Simulation summary

Within r2SCAN, HfZr3Mn4Rh4Ge4 (space group P-43m) is found to have a V/N of 15 A^3/atom.